First-principles data

formula & space group & system & method & surface formation energy [J m-2] \\
\hline
half-Heusler MnPtSb & - & (110) facet, thickness t = 6.6 Å & PET-OMat-S (machine-learned potential) & 0.99 \\
MgO2Zn & R-3m & (11-20) facet, thickness t = 8.9 Å & DFT-LDA & 2.10 \\